{"formula": "SrPd2P4", "sg": "I4/mmm, tetragonal", "case": "(100) slab, 3.4 Å slab", "xc": "HSE06 hybrid DFT", "remark": "doubtful: it includes the strain energy of another functional's geometry", "surface energy σ [J m-2]": 0.7}
{"formula": "barium trisulfide", "sg": "Aea2, orthorhombic", "case": "(100) slab, 13.7 Å slab", "xc": "DFT (PBEsol)", "surface energy σ [J m-2]": 0.3}
{"formula": "VWMo2Si8", "sg": "Cmm2, orthorhombic", "case": "(010) slab, 11.7 Å slab", "xc": "DFT (PBEsol)", "surface energy σ [J m-2]": 2.6}
{"formula": "AgCu5", "sg": "Cmmm, orthorhombic", "case": "(010) slab, 16.4 Å slab", "xc": "BEEF-vdW", "remark": "doubtful: it includes the strain energy of another functional's geometry", "surface energy σ [J m-2]": 1.5}
{"formula": "SrO3", "sg": "Aea2, orthorhombic", "case": "(100) slab, 8.8 Å slab", "xc": "mBEEF", "remark": "doubtful: it includes the strain energy of another functional's geometry", "surface energy σ [J m-2]": 0.5}
{"formula": "BaBePH", "sg": "P3m1, trigonal", "case": "(11-20) slab, 6.0 Å slab", "xc": "vdW-DF3-opt1", "remark": "doubtful: it includes the strain energy of another functional's geometry", "surface energy σ [J m-2]": 0.8}
{"formula": "V2Pd3", "sg": "Cmcm, orthorhombic", "case": "(001) slab, 8.7 Å slab", "xc": "DFT (PBEsol)", "surface energy σ [J m-2]": 1.9}
{"formula": "Co6PdNi", "sg": "P3m1", "case": "(11-20) surface, 5.0 Å film", "xc": "SevenNet-0 (machine-learned potential)", "surface energy σ [J m-2]": 2.2}
{"formula": "Nb6VPd", "sg": "I4/mmm", "case": "(100) surface, 6.9 Å film", "xc": "SG4", "remark": "doubtful: it includes the strain energy of another functional's geometry", "surface energy σ [J m-2]": 2.5}
{"formula": "Ba2AuP", "sg": "R3m, rhombohedral", "case": "(11-20) slab, 6.8 Å slab", "xc": "HSE06 hybrid DFT", "surface energy σ [J m-2]": 0.5}
{"formula": "Sr2PtZn", "sg": "P21/m", "case": "(010) surface, 8.8 Å film", "xc": "HSE12", "remark": "doubtful: it includes the strain energy of another functional's geometry", "surface energy σ [J m-2]": 0.6}
{"formula": "Ni6Zn2N", "sg": "Fm-3m", "case": "(111) surface, 16.6 Å film", "xc": "PET-OMat-S (machine-learned potential)", "surface energy σ [J m-2]": 1.7}